Computed values

Crystal & Symmetry & Method & Energy of formation [eV/atom] \\
\hline
LiCu$_{3}$O$_{2}$ & Pn-3m & r2SCAN & -0.46 \\